According to PBEsol, a free-standing 0.45 nm thick (111) film of Pt (space group Fm-3m) (2 atomic layers) has a relaxed interlayer spacing d_1,2 (layers numbered from the top) of 2.283 Å.
According to r²SCAN, a substrate-free layer, 1.29 nm thick, parallel to the (100) plane of NiAl (space group Pm-3m) (9 atomic layers, both faces Al-terminated, with 6.1 Cl atoms/nm² adsorbed in an ordered layer on the top face) has a relaxed interlayer spacing d_1,2 (layers numbered from the top) of 1.330 Å, a relaxed interlayer spacing d_2,3 (layers numbered from the top) of 1.492 Å and a relaxed interlayer spacing d_3,4 (layers numbered from the top) of 1.418 Å.
At the r²SCAN level, a free-standing 0.95 nm thick (100) film of Rh (space group Fm-3m) (5 atomic layers) shows a relaxed interlayer spacing d_1,2 (layers numbered from the top) of 1.812 Å, a relaxed interlayer spacing d_2,3 (layers numbered from the top) of 1.918 Å and a relaxed interlayer spacing d_3,4 (layers numbered from the top) of 1.918 Å.
According to r²SCAN, a substrate-free layer, 0.41 nm thick, parallel to the (100) plane of Au (space group Fm-3m) (2 atomic layers) has a relaxed interlayer spacing d_1,2 (layers numbered from the top) of 2.013 Å.
At the PBEsol level, a substrate-free layer, 1.2 nm thick, parallel to the (110) plane of CoAl (space group Pm-3m) (6 atomic layers, with 8.9 N atoms/nm² adsorbed in an ordered layer on the top face) (remark: the adsorbed layer is unstable against desorbing as molecules) shows a relaxed interlayer spacing d_1,2 (layers numbered from the top) of 2.081 Å, a relaxed interlayer spacing d_2,3 (layers numbered from the top) of 1.998 Å and a relaxed interlayer spacing d_3,4 (layers numbered from the top) of 1.998 Å.
According to r²SCAN, a substrate-free layer, 1.35 nm thick, parallel to the (100) plane of Ir (space group Fm-3m) (7 atomic layers) has a relaxed interlayer spacing d_1,2 (layers numbered from the top) of 1.822 Å, a relaxed interlayer spacing d_2,3 (layers numbered from the top) of 1.941 Å and a relaxed interlayer spacing d_3,4 (layers numbered from the top) of 1.928 Å.
According to r²SCAN, a free-standing 0.67 nm thick (110) film of W (space group Im-3m) (3 atomic layers, with 7 O atoms/nm² adsorbed in an ordered layer on the top face) has a relaxed interlayer spacing d_1,2 (layers numbered from the top) of 2.211 Å and a relaxed interlayer spacing d_2,3 (layers numbered from the top) of 2.179 Å.
At the r²SCAN level, a substrate-free layer, 3.13 nm thick, parallel to the (100) plane of RhAl (space group Pm-3m) (21 atomic layers, both faces Al-terminated) (remark: magnetic here, unlike the bulk, perhaps spuriously) shows a relaxed interlayer spacing d_1,2 (layers numbered from the top) of 1.422 Å, a relaxed interlayer spacing d_2,3 (layers numbered from the top) of 1.545 Å and a relaxed interlayer spacing d_3,4 (layers numbered from the top) of 1.502 Å.
According to r²SCAN, a substrate-free layer, 1.35 nm thick, parallel to the (11-20) plane of Ru (space group P63/mmc) (10 atomic layers) (remark: magnetic here, unlike the bulk, perhaps spuriously) has a relaxed interlayer spacing d_1,2 (layers numbered from the top) of 1.263 Å, a relaxed interlayer spacing d_2,3 (layers numbered from the top) of 1.338 Å and a relaxed interlayer spacing d_3,4 (layers numbered from the top) of 1.371 Å.
According to r²SCAN, a substrate-free layer, 1.43 nm thick, parallel to the (0001) plane of MoP (space group P-6m2) (9 atomic layers, both faces Mo-terminated) has a relaxed interlayer spacing d_1,2 (layers numbered from the top) of 1.395 Å, a relaxed interlayer spacing d_2,3 (layers numbered from the top) of 1.687 Å and a relaxed interlayer spacing d_3,4 (layers numbered from the top) of 1.578 Å.
At the r²SCAN level, a substrate-free layer, 0.62 nm thick, parallel to the (111) plane of Cu (space group Fm-3m) (3 atomic layers) shows a relaxed interlayer spacing d_1,2 (layers numbered from the top) of 2.038 Å and a relaxed interlayer spacing d_2,3 (layers numbered from the top) of 2.038 Å.
According to r²SCAN, a substrate-free layer, 0.57 nm thick, parallel to the (110) plane of CuAl2 (space group I4/mcm) (5 atomic layers, both faces Al-terminated and cut 1.35 Å above the next Al layer) has a relaxed interlayer spacing d_1,2 (layers numbered from the top) of 1.351 Å, a relaxed interlayer spacing d_2,3 (layers numbered from the top) of 0.772 Å and a relaxed interlayer spacing d_3,4 (layers numbered from the top) of 0.772 Å.
According to r²SCAN, a substrate-free layer, 0.41 nm thick, parallel to the (010) plane of TiSi2 (space group Fddd) (with a the shortest axis and c the longest, 6 atomic layers, both faces Si-terminated and cut 0.72 Å above the next Ti layer) (remark: partly reconstructed from the ideal cut) has a relaxed interlayer spacing d_1,2 (layers numbered from the top) of 0.700 Å, a relaxed interlayer spacing d_2,3 (layers numbered from the top) of 0.538 Å and a relaxed interlayer spacing d_3,4 (layers numbered from the top) of 0.029 Å.